DFT results

[HSE12+SOC] Pt2Ge (space group P63/mmc): computed band gap = 0.00 eV
[DD-RSH-CAM] Rb2AcYTe2S2 (space group P2/m): computed band gap = 3.27 eV
[DFT (PBEsol)] CaMg2P2 (space group P-3m1), -3.6% uniaxial strain along [0001]: lowest optical phonon at the zone centre (negative if imaginary) = 169.3 cm⁻¹, mean lattice thermal conductivity at 300 K = 9.021 W/(m K), lattice thermal conductivity across the c axis at 300 K = 8.896 W/(m K), lattice thermal conductivity along the c axis at 300 K = 9.271 W/(m K), mean lattice thermal conductivity at 300 K with a single isotope of each element = 9.251 W/(m K)
[DFT (PBEsol)] Ba2CuAuO4 (space group P4/mmm): lowest optical phonon at the zone centre (negative if imaginary) = 70.46 cm⁻¹
[optB88-vdW] La2PtAl3 (space group R-3m), at 2 GPa (remark: without LO-TO splitting): highest zone-center phonon = 290 cm-1
[r2SCAN meta-GGA] chalcopyrite CuBS2, +3% biaxial strain in the (110) plane, other dimensions held: static dielectric constant = 9.6
[r2SCAN meta-GGA] La2Rh (space group P-3m1): resistivity at 300 K = 70.1 μΩ cm
[HSE06 hybrid DFT] Li4SrSb2 (space group R-3m): volume = 23.0 Å³/atom
[DFT (PBEsol)] Ti2HfNi (space group P4/mmm) (remark: without LO-TO splitting): highest zone-center phonon = 254 cm-1
[HSE06+D3(BJ)] ZrReS4 (space group Cm): lowest optical phonon at the zone centre (negative if imaginary) = 128.6 cm⁻¹
[r2SCAN meta-GGA] Ag3AlGa2O6 (space group C2/m), +1% uniaxial strain along [001]: volume = 11.7 Å³/atom
[r2SCANh] SeICl (space group P1): computed band gap = 1.72 eV
[r2SCAN meta-GGA] KNa2TlBr2Cl2 (space group P2/m): formation energy = -1.79 eV/atom
[r2SCAN meta-GGA] ScInZr2B4 (space group Cmmm): formation energy = 0.10 eV/atom
[HSE06 hybrid DFT] AgGaS2 (space group Cc): computed band gap = 2.27 eV [expt.: AgGaS2 (chalcopyrite, I-42d): band gap 2.75 eV]
[HSE12s] AgBiF4 (space group I41/amd) (remark: without LO-TO splitting): highest zone-center phonon = 429 cm-1